First-principles data

alpha-molybdenum monoboride, (111) single crystal, in-plane transport perpendicular to [1-10], fully diffuse surface scattering (p = 0) by r²SCAN + a Boltzmann size-effect model (remark: not checked against measurements; its bulk resistivity comes from a calculation that missed its lab check) => ρ_film (5 nm, 295 K) 30.3 μΩ·cm, ρ_film (10 nm, 295 K) 23.4 μΩ·cm, ρ_film (20 nm, 295 K) 19.7 μΩ·cm